DFT results

Compound  System  Theory  Remark  Result
amorphous SiO2 with 4.1 OH per nm²  bis(ethylcyclopentadienyl)ruthenium adsorbed on a full inhibitor layer of hexamethyldisilazane (bound by SiMe3(NHSiMe3) + H* → SiC3H9* + SiC3H11N; 2.8 per nm²), less one molecule per cell,, 1.45 nm² cell  rev-vdW-DF2//r2SCAN+rVV10  not checked against measurements; one patch of a glass that a learned potential made; the slab has a lower form  ΔE_ads for the molecularly adsorbed state (negative = stable) -0.66 eV
clean Ru(0001)  (cyclopentadienyl)trimethoxohafnium adsorbed on a full inhibitor layer of acetylacetone (enol) (bound by Hacac → C5H7O2* + ½ H2; 2.5 per nm²), in-plane cell area 1.57 nm², pressure of the gas 10 Pa  transition-state theory on optB88-vdW//r2SCAN+rVV10  not checked against measurements; with estimated vibrations  base-10 logarithm of the equilibrium fractional coverage of the intact adsorbate at 250 °C, without reactions -5.3
hydroxylated α-Al2O3(0001) (15.3 bridging OH/nm²)  surface O atom (bonded to H and 2 Al, and to Hf of the adsorbate; donating 2 H bonds to O; level with the adsorbate-free surface's top heavy atom) beside the adsorbed product of the step O-Hf(NEtMe)3* + H2O → O-Hf(NEtMe)2(OH)* + HNEtMe (earlier: Hf(NEtMe)4 binds at O-H and loses NEtMe as HNEtMe), adsorbate coverage of 0.73 per nm²  PBEsol ΔSCF on r2SCAN+rVV10 geometries  its lab check passed, but had no case like this; the product may have lower forms  O 1s XPS binding energy referred to the vacuum level of the surface before adsorption and calibrated to a single measured peak 535.64 eV; O 1s relative binding energy (substrate line set to zero) 1.30 eV
HfO2 (polar orthorhombic, No. 29) doped with Y and Nb on 6.25% and 6.25% of the cation sites respectively  0 GPa, one Hf28Y2Nb2O64 quasirandom supercell, spatially uniform +P to −P switching, tetragonal pathway  r2SCAN+rVV10  this method missed its lab check; real films switch at far lower fields  intrinsic Ec from the steepest slope of the path (forward) 17.3 MV/cm; backward intrinsic coercive field (maximum-slope estimate from the switching path) 16.6 MV/cm